First-principles data

| Crystal | System | Theory | Remark | Harmonic wavenumber [cm-1] |
|---|---|---|---|---|
| α-cristobalite SiO<sub>2</sub>(101) surface with 4.9 single silanol groups per nm² | gain peak (mostly the O-H stretch of weakly hydrogen-bonded OH bonded to Si; the higher in wavenumber of 2 such) in the infrared difference spectrum (after less before, reacting groups only, field normal to the surface, 20 cm-1 line width) of the step O-H* + Si(nPr)Cl3 → O-Si(nPr)Cl2* + HCl, 1.6 nm² per periodic cell | r2SCAN+rVV10 | such values missed their lab check in r2SCAN+rVV10; the product may have lower forms | 3753 |
| bare Mo(110) surface | band of the symmetric N-H stretch of NH2 bonded to two Mo (one mode per cell) at the reacting site after the step NH3 → NH2* + H* (NH3 dissociates at a bond to H), 1.1 nm² per periodic cell | rev-vdW-DF2 | such values missed their lab check in r2SCAN+rVV10; the product may have lower forms | 3310 |